DFT results

NaNpCO₅ (space group No. 31), (100) surface, film thickness 4.9 Å | DFT (PBEsol) | EA 3.09 eV
Cd4S3Te (space group Cm), (010) surface, 10.6 Å film | r2SCAN+rVV10 | EA 4.08 eV